Al3Sc [Pm-3m], Nb migration by the vacancy mechanism, on Al's site, paired with a vacancy of Al by DFT-r2SCAN => net atomic charge of Nb from Bader analysis, lowest-energy state -0.40 e, Nb magnetic moment in the lowest-energy configuration 0.0 Bohr magnetons, relaxation volume in the lowest-energy state 6.6 Å3, d_min(Nb-Al) in the lowest-energy configuration 2.82 Å, d_min(Nb-Sc) in the lowest-energy configuration 2.92 Å
α-cristobalite SiO₂(101) surface with 4.9 single silanol groups per nm², Nb atom (bonded to 5 Cl, and to O of the surface) of intact adsorbed NbCl5, at a coverage of 0.61/nm² by r2SCAN on r2SCAN+rVV10 geometries => net Bader charge of the niobium atom in the ground state 2.44 e, Bader atomic charge q(Nb) in the core-hole final state, hole charge counted 2.18 e, increase in the adsorbate's Bader electron population with the core hole (an overestimate of the charge transfer) 0.14
single Nb atom on free-standing pristine h-BN monolayer, at its landing site by r2SCAN+rVV10 => QTAIM charge of Nb 0.21 e, local magnetic moment on the Nb atom from Hirshfeld partitioning 4.32 Bohr magnetons, M_tot 5 Bohr magnetons, closest Nb–N distance 2.34 Å